Computed values

## ordered In₃Se₀.₅S₀.₅ (No. 10)
N12 results
D(E) averaged from about 0.4 eV below to about 0.4 eV above EF: 0.390 states/eV per atom

## W₂Ru₃Co₃ (No. 187), Mo substituting for W (site 2 of 2), 1 in 6
HSE results
D(E) averaged from about 0.4 eV below to about 0.4 eV above EF: 0.456 states/eV per atom

## Sc₆IrAg₅ (No. 12)
GGA-PBEsol results
D(E) averaged from about 0.4 eV below to about 0.4 eV above EF: 0.820 states/eV per atom

## SnSi3CGe3 (Pmm2), N substituting for C, 1 in 4
r²SCAN results
D(E) averaged from about 0.4 eV below to about 0.4 eV above EF: 0.146 states/eV per atom

## ScFeAl₅ (No. 123), neutral Sc-on-Al antisite defect (12-fold site), 28-atom cell
rSCAN results
remark: doubtful: the average over energy may be far from the value at the Fermi level itself, and can even change the other way
D(E) averaged from about 0.4 eV below to about 0.4 eV above EF: 0.461 states/eV per atom

## ordered Mg₃Ga₀.₅Al₀.₅ (No. 123), neutral Ga-on-Al antisite defect, 64-atom cell
r2SCAN+D3(BJ) results
remark: doubtful
D(E) averaged from about 0.4 eV below to about 0.4 eV above EF: 0.344 states/eV per atom

## YNi₃Si₂ (No. 194)
SCAN results
D(E) averaged from about 0.4 eV below to about 0.4 eV above EF: 0.545 states/eV per atom

## Hf₅TiN₅ (No. 12)
SCAN+rVV10 results
D(E) averaged from about 0.4 eV below to about 0.4 eV above EF: 0.376 states/eV per atom

## AgCuNiSn (No. 40)
HSE12s results
D(E) averaged from about 0.4 eV below to about 0.4 eV above EF: 0.300 states/eV per atom

## Hf₃Cu₂Zn₃ (No. 189)
rev-vdW-DF2 results
D(E) averaged from about 0.4 eV below to about 0.4 eV above EF: 0.799 states/eV per atom

## Nb₂Ni₂GeSi (No. 99)
SCAN+rVV10 results
D(E) averaged from about 0.4 eV below to about 0.4 eV above EF: 0.672 states/eV per atom

## CrAl₇ (No. 225), neutral N interstitial defect, 32-atom cell
r²SCAN results
D(E) averaged from about 0.4 eV below to about 0.4 eV above EF: 0.374 states/eV per atom
spin polarisation of the electronic states near the Fermi level: 2.21 %
maximum atom-resolved spin moment: 3.243 μ_B

## MnRh2In (Fm-3m), Zn substituting for In, 1 in 8
r2SCAN+rVV10 results
remark: not the ground state
D(E) averaged from about 0.4 eV below to about 0.4 eV above EF: 0.653 states/eV per atom
spin polarisation of the electronic states near the Fermi level: 42.69 %
total spin moment per cell: 36.49 μ_B
maximum atom-resolved spin moment: 4.059 μ_B

## Y₃RuAu₂ (No. 123)
TM results
D(E) averaged from about 0.4 eV below to about 0.4 eV above EF: 0.632 states/eV per atom

## triuranium octaoxide (No. 162)
AM05+U results
remark: doubtful
D(E) averaged from about 0.4 eV below to about 0.4 eV above EF: 0.543 states/eV per atom
spin polarisation of the electronic states near the Fermi level: 99.97 %

## delta-chromium
rev-vdW-DF2 results
D(E) averaged from about 0.4 eV below to about 0.4 eV above EF: 0.858 states/eV per atom